First-principles data

C6H4N2O4 (P21/c) was studied in vdW-DF2, where its median optical transition energy equals 5.130 eV.